Within r2SCAN on r2SCAN+rVV10 geometries, arsenic-doped 2H-MoTe2 (P63/mmc) at a doping level of 4.1×10²⁰ atoms/cm³ (1.56% Te-site substitution) (ordered uncharged dopants in a bulk layered crystal, r2SCAN+rVV10-optimized lattice of the undoped material, spin-orbit effects ignored) (remark: not checked against measurements) is found to have a K conduction valley energy referenced to the CBM in the undoped host of 0.139 eV, a change on doping in the energy of the conduction valley at K relative to the band edge of -0.019 eV, an Ev − Ev,K (undoped host) of 0.071 eV and a doping-induced change in the energy separation between the valence band maximum and the valence valley at K of 0.052 eV.

Within LDA, cubic zinc-blende GaN with 12.5% of the cations substituted by Be and 12.5% by Hf (cell and ions relaxed to zero stress, single Ga36Be6Hf6N48 SQS cell) (remark: the same calculation in HSE06 missed its lab check) is found to have a theoretical energy band gap (counting any defect levels) of 2.23 eV.

The etch step COF2(g) → COF (on 1 N) + F (on 1 Si) (COF2 breaking its C-F bond) on clean β-Si3N4(10-10) surface (simulation cell of 1.32 nm²) was studied in r2SCAN+rVV10, where its zero-point energy correction to the barrier relative to the adsorbed reactant equals -0.06 eV, its ZPE(TS) − ZPE(separated reactants) equals 0.00 eV, its ZPE correction to E_ads (before reaction) equals 0.07 eV and its ΔE_ZPE for forming the product from the separated reactants equals 0.03 eV.

Within ωB97M-V/SMD//B3LYP-D4, the intermediate in the aqueous cleavage of the Si-O bond of Si(OH)2-O in the ring Si(OH)2O(SiH2O)4 (a cluster model of SiO2) by water (helped by NH3) (3 further explicit waters, etchant at 1 mol/L, associative path; at this point: adduct) is found to have a Wiberg bond index (WBI) for the Si-O bond to the departing group of 0.50, a q_IAO(central Si) of 1.85 e and a net atomic charge of the leaving O from IAO population analysis of -1.01 e.

Within LAK on r2SCAN geometries, an O atom (bonded to 2 In and 1 Ga; 3.77 Å from the defect) at interstitial H (charge -1; as a hydroxyl; nearest metals In at 2.5 Å, In at 2.5 Å, In at 2.5 Å, Ga at 2.9 Å and Ga at 3.1 Å) in a-In-Ga-O (cation ratio In:Ga = 1:2) (remark: such values missed their lab check; a learned potential made the glass; metals trap two of the electrons, and in HSE06 such forms are almost never as stable as charge +1; includes a lasting rearrangement of the glass) is found to have a ¹⁷O quadrupolar coupling constant C_Q of 4.52 MHz.

Within HSE06, a Mg–In defect pair (MgHf–InHf) in baddeleyite-type HfO2 (most stable geometry for each charge state) (remark: the pair may not be bound; its two charges lie on unlike sites or axes; not checked against measurements) is found to have a (-1/-3) charge transition level above the VBM at -1.5% hydrostatic volume change of 1.797 eV, a (-1/-3) charge transition level above the VBM at +1.5% hydrostatic volume change of 1.719 eV, a Fermi level above EV at which the stable charge state changes between -1 and -3, with -2% biaxial strain in the (001) plane of 1.880 eV, a Fermi level above EV at which the stable charge state changes between -1 and -3, with +2% biaxial strain in the (001) plane of 1.685 eV, an ε(-1/-3) − E_VBM under [100] uniaxial stress at -1% strain of 1.791 eV and an ε(-1/-3) − E_VBM under [100] uniaxial stress at +1% strain of 1.722 eV.

Within PBEsol + defect scattering theory, N at a vacancy of Au near Au on Al's site in AuAl (P21/m) (replacing one 2e Al atom whose nearest neighbor is Au at 2.59 Å, cell with β = 92°) (remark: not checked against measurements; may depend on the cell's size; probably only metastable against splitting into two defects) is found to have an orientationally averaged specific residual resistivity (dilute limit) of 32.0 μΩ cm per at.%.

An ordered monolayer of the phosphonic acid C10H6F17O3P (R-PO(OH)2 → RPO3H* + ½ H2, R = 1H,1H,2H,2H-perfluorodecyl) on pristine (0001) facet of Ti (packing density 2.25 molecules/nm², 1 per supercell) was studied in optB88-vdW on rev-vdW-DF2 geometries (remark: this kind of calculation missed its lab check; r2SCAN+rVV10's magnetism here may be an artefact; such changes were mostly too negative; noisy by about 0.05 eV; without spin, though the layer may be magnetic), where its WF shift vs. uncoated substrate equals -0.81 eV.

heavily iodine-doped β-Ga2O3 (C2/m) with dopants occupying 5.56% of the oxygen sites (3.2×10²¹ atoms/cm³) (neutral dopants repeated periodically, site with 3 Ga neighbors of which 1 tetrahedral, r2SCAN lattice constants of the undoped host, SOC neglected) was studied in TASK on r2SCAN geometries (remark: not checked against measurements; the valence band edge is ill-defined), where its theoretical first moment of the lowest in-gap impurity band above the VBM equals 0.25 eV, its theoretical bottom of the lowest-lying impurity band within the bandgap, relative to the VBM equals -0.35 eV, its theoretical upper edge of the lowest impurity band in the forbidden gap relative to the valence-band top equals 0.68 eV, its electron filling of the lowest impurity band in the bandgap equals 100 %, its I contribution to the lowest impurity band within the band gap equals 34 % and its localization on the atoms neighbouring I of the lowest in-gap impurity band equals 6 %.

Al–O bond cleavage in Al(OH)2(H2O)-OAl(OH)2(H2O) (a cluster model of Al2O3) by H2PO4⁻ in aqueous solution (microsolvated by 3 extra waters, 1 mol/L etchant, metal binds the entering ligand first) was studied in ωB97M-V/SMD//B3LYP-D4 (remark: this method missed its lab check; the metal has fewer neighbors than in many solids, so may react far more easily than its film; the metal may hold too few waters; ωB97M-V's barriers on metals are below measured ones; forms with a further bridge, which can be much lower, were left out), where its contribution of the gas-phase electronic energy to Δ‡G at T = 25 °C equals -4.9 kJ mol⁻¹, its implicit solvation term in ΔG‡ (25 °C) equals 49.0 kJ mol⁻¹, its zero-point vibrational energy (ZPVE) contribution to the Gibbs energy of activation at 25 °C equals -8.4 kJ mol⁻¹, its thermal enthalpy term ΔH‡_therm of the Gibbs energy of activation at 25 °C equals 0.7 kJ mol⁻¹ and its −TΔ‡S (25 °C) equals -2.7 kJ mol⁻¹.

Within RPBE on rescaled r2SCAN geometries, the V_Si–C complex in VSi2 (P6222) (C adjacent to 5 Si and 5 V, including the cost of creating the vacancy, diamond as C source, elemental reservoir for the removed Si) (remark: not checked against measurements) is found to have a dissolution energy neglecting zero-point vibrations of 3.12 eV.

the gas-phase reaction Ti(NH2)Br3 + NH3 → Ti(NH2)2Br2 + HBr was studied in r2SCAN-D4//ωB97X-D3(BJ) (remark: the same calculation in ωB97M-V missed its lab check on transition metals' reaction enthalpies), where its enthalpy change of the reaction at 298 K equals 70.7 kJ mol⁻¹.

InSb (F-43m) with O on 1.56% of the Sb sites (2.3×10²⁰ cm⁻³) (periodic array of neutral dopants, at the undoped r2SCAN+rVV10 lattice, no spin-orbit coupling) was studied in TASK on r2SCAN geometries (remark: not checked against measurements), where its shift of the valence band maximum on doping, referenced to the host atomic cores equals -0.036 eV, its spectral weight retained by the valence band edge equals 93 % and its O contribution to the valence band maximum equals 0.4 %.

Within transition-state theory with Eckart tunneling on CCSD(T)//ωB97X-D3(BJ), the gas-phase protolysis SiCl(CH3)3 + HBr → SiBrCl(CH3)2 + CH4 (remark: the same calculation in ωB97M-V missed its lab check on rates; its basis overbinds saddles with such heavy atoms, so the barrier is probably too low) is found to have a common logarithm of the high-pressure limiting rate coefficient in cm³ molecule⁻¹ s⁻¹ at 100 °C of -35.4, a common logarithm of the high-pressure limiting rate coefficient in cm³ molecule⁻¹ s⁻¹ at 200 °C of -30.8, a common logarithm of the high-pressure limiting rate coefficient in cm³ molecule⁻¹ s⁻¹ at 300 °C of -27.7 and a common logarithm of the high-pressure limiting rate coefficient in cm³ molecule⁻¹ s⁻¹ at 400 °C of -25.6.

Within PBEsol on HSE06 geometries, a Co substitutional on Hf (CoHf) in ordered Hf0.5Zr0.5O2 (Pc) (polar orthorhombic phase, Hf and Zr in alternate (001) planes, charge 0, spin 5/2, about C1 symmetry, nucleus: O with 1 Hf at 2.02 Å, 1 Co at 2.09 Å and 1 Zr at 2.12 Å, 2.09 Å from the atom with the most spin) (remark: a lower, rearranged state exists) is found to have an isotropic part of the ¹⁷O hyperfine tensor of -10.9 MHz, an A_dip(¹⁷O) (A∥ = A_iso + 2A_dip) of -3.83 MHz, a nuclear quadrupole coupling constant of ¹⁷O of -2.60 MHz and a spin density integrated over the atom's Voronoi cell of 0.160 electrons.

Within rev-vdW-DF2, the band of the symmetric C-H stretch of CH3 bonded to Si (one mode per cell) at the reacting site after the step SiMe3(NMe2) → SiMe3* + NMe2* on pristine W(110) slab (in-plane cell area of 1.1 nm²) (remark: the product may have lower forms) is found to have a mean length of the bonds involved in the stretch of 1.105 Å.

Within optB88-vdW on rev-vdW-DF2 geometries, an ordered monolayer of the thiol C10H5F17S (R-SH → RS* + ½ H2, R = 1H,1H,2H,2H-perfluorodecyl) on pristine (111) facet of Rh (packing density 2.68 molecules/nm², 1 per supercell) (remark: not checked against measurements) is found to have an energy change per molecule on reaction of the gas with the uncoated surface (negative if energy is released) of -3.06 eV.

the reaction acac* → CH3C(O)CHC(CH2)O* + H* on Al/Cu-terminated θ-CuAl2(101) (acac: acetylacetonate) was studied in rev-vdW-DF2 (remark: this method missed its lab check), where its intrinsic activation energy of the surface step, from the adsorbed reactant equals 1.04 eV.

The band of the bend of OH bonded to Si (mixed with the Si-O stretch of OH bonded to Si; motion of the slab's own bonds; the lower in wavenumber of 2 such; 3 modes per cell) at the reacting site after the step B-O-H* + HfCl4 → B-O-HfCl3* + HCl (earlier: BCl3 binds at O-H and loses Cl as HCl, then H2O replaces the grafted group's Cl with OH, releasing HCl (twice)) on α-cristobalite SiO2(101) slab bearing 4.9 single silanols (≡Si-OH) per square nanometer of surface (in-plane cell area of 1.6 nm²) was studied in PBEsol (remark: not checked against measurements; the product may have lower forms), where its IR intensity per cell with the field normal to the surface equals 140 km/mol.

Within r2SCAN+rVV10, the reaction Se-Se + HF → Se-F + H-Se of one molecule with one Se-Se bond in amorphous phase of As2Se3 (one 2.35 Å target bond screened for a low TS, attacked Se coordinated by 1 Se and 1 As, leaving Se coordinated by 1 Se and 1 As at 92° to the bond) (remark: this method missed its lab check on reaction energies; a learned potential made the glass; the attacked bond doesn't fully break) is found to have an energy of reaction from the separated gas molecule and glass, negative when energetically favored of 1.08 eV.

A surface F atom (bonded to Al, and to Zn of the adsorbate; 0.1 Å below the adsorbate-free surface's top heavy atom; one of 3 alike) beside reacted ZnEt2 (split into C2H5Zn (on F) and C2H5 (on Al)) on AlN(0001) with a 3:4 ratio of adsorbed F to top-layer Al (surface coverage 1.00 nm⁻²) was studied in r2SCAN+rVV10 (remark: the slab has an unscreened polarization field; other products may be lower), where its r(F-Al) equals 1.70 Å and its F–Zn bond length to the adsorbate equals 2.13 Å.

An In atom (bonded to 6 O; 3.84 Å from the defect) at an O vacancy holding one H (charge -1; as H on metal; the missing O was bonded to 1 In and 2 Ga; nearest metals In at 1.5 Å, Ga at 2.1 Å, Ga at 2.1 Å, In at 3.2 Å and Ga at 3.4 Å) in amorphous In-Ga oxide (In:Ga = 2:1) was studied in r²SCAN (remark: such values missed their lab check, which had only other elements; a learned potential made the glass; the structure isn't a minimum in HSE06; it may ionize in a larger cell; metals trap two of the electrons, and in HSE06 such forms are almost never as stable as charge +1), where its indium-115 quadrupolar coupling C_Q equals 336 MHz and its EFG asymmetry parameter η equals 0.23.

wurtzite ZnO alloyed with Cd at 25% of the cation sites (ε = 0% (biaxial), (0001) film, Zn36Cd12O48 SQS supercell, collective wurtzite-to-wurtzite inversion via the layered-hexagonal geometry) was studied in r2SCAN+rVV10, where its volume per cation at the transition state equals 22.87 Å3, its ratio of lattice constants c/a at the transition state equals 1.444 and its theoretical energy band gap (at the transition state) equals 1.14 eV.

The reaction Al-N + NH3 → Al-NH2 + H-N of one molecule with one Al-N bond in amorphous phase of Al3O3N (at one 1.88 Å bond picked for a low transition state and for a low product, with the attacked Al bonded to 4 O and 1 N, and the leaving N to 4 Al at angles of 89°, 109° and 110° to the bond) was studied in r2SCAN on r2SCAN+rVV10 geometries (remark: the same calculation in r2SCAN+rVV10 missed its lab check on reaction energies; a learned potential made the glass; other bonds change too; the search is unsure in glasses with a metal; the attacked bond doesn't fully break), where its energy of reaction from the separated gas molecule and glass, negative when energetically favored equals -0.71 eV.